With DFT-r2SCAN, we obtain for HfNb7C2N6 (Pmm2, No. 25) (-3.6% biaxial strain in the (100) plane) a cell length a of 4.483 Å, a lattice parameter b of 4.259 Å, a c-axis length of 8.694 Å, a density of 9.373 g/cc, an average nearest-neighbour interatomic distance of 2.135 Å and a shortest Nb–neighbor distance in the first coordination shell of 2.129 Å. With DFT-PBEsol, we obtain for indium monobismuthide (InBi) (Immm, No. 71) (-0.5% uniaxial strain along [100]) a cell length a of 3.253 Å, a lattice parameter b of 5.732 Å, a c-axis length of 6.208 Å, a density of 9.291 g/cc, an average nearest-neighbour interatomic distance of 3.104 Å and a shortest In–neighbor distance in the first coordination shell of 3.104 Å. With DFT-PBE, we obtain for W3Mo2 (C2/m) (-2% biaxial strain in the (010) plane) a cell length a of 12.84 Å, a lattice parameter b of 4.568 Å, a c-axis length of 2.697 Å, a density of 15.76 g/cc, an average nearest-neighbour interatomic distance of 2.695 Å and a shortest Mo–neighbor distance in the first coordination shell of 2.692 Å. Calculations on Cd5S2SeTe2 (R3m) (-2.25% uniaxial strain along [0001]) with DFT-r2SCAN yield a cell length a of 4.412 Å, a c-axis length of 52.62 Å, a density of 5.393 g/cc, an average nearest-neighbour interatomic distance of 2.617 Å, a shortest Cd–neighbor distance in the first coordination shell of 2.525 Å and a longest Cd bond length in the first coordination shell of 2.815 Å. Calculations on TiGeSi (Fdd2, No. 43) (+0.8% biaxial strain in the (001) plane) with DFT-PBEsol yield a cell length a of 4.922 Å, a lattice parameter b of 8.699 Å, a c-axis length of 8.339 Å, a density of 5.528 g/cc, an average nearest-neighbour interatomic distance of 2.591 Å and a shortest Ge–neighbor distance in the first coordination shell of 2.592 Å. With PBE+D3(BJ), we obtain for AuScSe2 (P3m1) a cell length a of 4.284 Å, a c-axis length of 6.148 Å, a density of 6.796 g/cc and an average nearest-neighbour interatomic distance of 2.605 Å. With DFT-PBEsol, we obtain for Ti3VO6 (R3, No. 146) (+1.5% uniaxial strain along [11-20]) a cell length a of 4.999 Å, a c-axis length of 13.89 Å, a density of 4.767 g/cc, an average nearest-neighbour interatomic distance of 1.977 Å, a shortest V–neighbor distance in the first coordination shell of 2.020 Å and a longest V bond length in the first coordination shell of 2.043 Å. Calculations on Au2Bi (P63/mmc, No. 194) with DFT-PBEsol yield a cell length a of 5.064 Å, a c-axis length of 5.757 Å, a density of 15.66 g/cc, an average nearest-neighbour interatomic distance of 2.879 Å, a shortest Au–neighbor distance in the first coordination shell of 2.879 Å and a longest Au bond length in the first coordination shell of 3.259 Å. In experiments on Au2Bi (maldonite, Fd-3m), the density is 15.891 g/cm³ (X-ray density).